{"compound": "NbWCN", "space_group": "#156", "method": "DFT-r2SCAN", "density of states within about 0.2 eV of the Fermi level [states/eV per atom]": 0.114}
{"compound": "MoSi2-type Hf2Cu", "space_group": "I4/mmm", "system": "Mn substituting for Hf, 1 in 18", "method": "DFT-PBE", "density of states within about 0.4 eV of the Fermi level [states/eV per atom]": 0.676, "spin polarisation near the Fermi level [%]": 10.78, "net spin moment of the cell [μB]": 3.502, "largest spin moment on one atom [μB]": 3.438}